DFT results

formula & theory & remark & ΔG of adsorption at 200 °C and a pressure of 10 Pa, harmonic adsorbate model [eV] & ΔG of adsorption at 300 °C and a pressure of 10 Pa, harmonic adsorbate model [eV] & ΔG of adsorption at 400 °C and a pressure of 10 Pa, harmonic adsorbate model [eV] \\
\hline
AlHI2 adsorbed on Al-terminated Al3Ta(110) & rev-vdW-DF2 & this method missed its lab check on binding energies & -1.15 & -0.88 & -0.60 \\
CO adsorbed on Mo(321) & RPBE//rev-vdW-DF2 & the same calculation in rev-vdW-DF2 missed its lab check on binding energies & -0.44 & -0.20 & 0.03 \\